With optB88-vdW//rev-vdW-DF2, we obtain for the AlF adlayer on the Al-terminated Ni2Al3(10-11) surface (1.21 nm² surface supercell) (remark: not checked against measurements; lies above a mixture of thinner and denser layers in rev-vdW-DF2) an adsorption energy per adsorbate averaged over the adlayer, 2.5 per square nanometre, negative if bound of -1.89 eV, an adsorption energy per adsorbate averaged over the adlayer, 4.1 per square nanometre, negative if bound of -1.80 eV and an adsorption energy per adsorbate averaged over the adlayer, 6.6 per square nanometre, negative if bound of -1.91 eV.